{"formula": "Ta2Pb3O8", "sg": "C2", "xc": "r²SCAN", "formation enthalpy [eV/atom]": -2.22}
{"formula": "AlGaNSb", "sg": "P3m1", "xc": "GGA-PBEsol", "formation enthalpy [eV/atom]": -0.15}